Computed values

Calculations on niobium oxide dibromide (NbOBr2) (P-1) (gap: HSE06, wavelength: 473, thickness: 500) with r2SCAN+D4 with independent particles and HSE06's gap, where absorption reaches 1 per μm (remark: by direct transitions alone, 0.31 eV above the indirect gap) yield a threshold energy hν for an absorption coefficient of 1 per micron of 2.07 eV.
With r2SCAN+rVV10 with independent particles and HSE06's gap, where absorption reaches 1 per μm, we obtain for rhombohedral BaTiO3 (R3m) (remark: by direct transitions alone, 0.32 eV above the indirect gap) a threshold energy hν for an absorption coefficient of 1 per micron of 4.15 eV.
With r2SCAN+rVV10 with independent particles and HSE06's gap, where absorption reaches 1 per μm, we obtain for BaCsAs (P4/nmm) (remark: 0.34 eV above the gap) a threshold energy hν for an absorption coefficient of 1 per micron of 1.86 eV.
Calculations on β-stannous fluoride (P212121) with an independent-particle absorption spectrum (r2SCAN+rVV10, shifted to HSE06's gap) (remark: by direct transitions alone, 0.64 eV above the indirect gap) yield a threshold energy hν for an absorption coefficient of 1 per micron of 4.87 eV.
With r2SCAN with independent particles and HSE06's gap, where absorption reaches 1 per μm, we obtain for MoKAsO6 (P312) (remark: 0.50 eV above the gap) a threshold energy hν for an absorption coefficient of 1 per micron of 3.38 eV.
Calculations on Li2Sr2As2Te (R-3m) (gap: HSE06, wavelength: 589, thickness: 500) with PBE with independent particles and HSE06's gap, where absorption reaches 1 per μm yield a threshold energy hν for an absorption coefficient of 1 per micron of 0.89 eV.
With r2SCAN with independent particles and HSE06's gap, where absorption reaches 1 per μm, we obtain for Al2SrP2 (P63/mmc) (remark: by direct transitions alone, 1.39 eV above the indirect gap) a threshold energy hν for an absorption coefficient of 1 per micron of 2.07 eV.
With r2SCAN with independent particles and HSE06's gap, where absorption reaches 1 per μm, we obtain for CaSnAs2O8 (C2/m) (remark: by direct transitions alone, 0.53 eV above the indirect gap) a threshold energy hν for an absorption coefficient of 1 per micron of 4.85 eV.
Calculations on SnAsI (P3m1) with r2SCAN+rVV10 with independent particles and r2SCAN+rVV10's gap, where absorption reaches 1 per μm yield a threshold energy hν for an absorption coefficient of 1 per micron of 1.03 eV.
With r2SCAN with independent particles and HSE06's gap, where absorption reaches 1 per μm, we obtain for RbCsBr6 (P21/m) (remark: by direct transitions alone, 0.06 eV above the indirect gap) a threshold energy hν for an absorption coefficient of 1 per micron of 3.37 eV.
With r2SCAN with independent particles and HSE06's gap, where absorption reaches 1 per μm, we obtain for Ca4CdO5 (P4/nmm) (remark: by direct transitions alone, 0.56 eV above the indirect gap) a threshold energy hν for an absorption coefficient of 1 per micron of 3.43 eV.
Calculations on K2PtI6 (I4/m) with r2SCAN+rVV10 with independent particles and r2SCAN+rVV10's gap, where absorption reaches 1 per μm (remark: by direct transitions alone, 0.13 eV above the indirect gap) yield a threshold energy hν for an absorption coefficient of 1 per micron of 1.16 eV.